Computed values

| formula | space group | theory | result |
|---|---|---|---|
| C6 K2 N6 Pt1 | #162 | r2SCAN | basal-plane hole effective mass 16 mₑ; c-axis hole effective mass 2.8 mₑ |
| Cs2TlSn2Br7 | I4/mmm | r2SCAN+rVV10 | energy above the convex hull 60 meV per atom; cohesive energy E_c 3.00 eV per atom; ρ_calc 4.43 g/cc; ΔE_f with SOC -1.206 eV per atom |
| Al1 Ba1 F6 In1 | #156 | r2SCAN+SOC | spin-orbit-induced spin splitting in the valence band 2 meV; conduction band spin-splitting energy 1 meV |
| Ba3 N1 Sn1 | #221 | r2SCAN+rVV10 | interband imaginary permittivity ε″ at 3 eV 8.0; interband imaginary permittivity ε″ at 5 eV 5.7 |